Simulation summary

Task: estimate the MACE-MPA-0 (machine-learned potential) result for As1 Lu1 Te1 (P4/nmm).
Answer: formation energy -1.08 eV per atom